At the HSE06 level, O vacancy near the amorphous HfO2/amorphous Al2O3 interface (depth in a-Al2O3 = 1.9 Å, relative to interface 1) (remark: one site in one model; a metastable level; a lower structure may be missing; this method missed its lab check) shows a transition level above valence band of amorphous HfO2 (+2/+1) of 4.32 eV.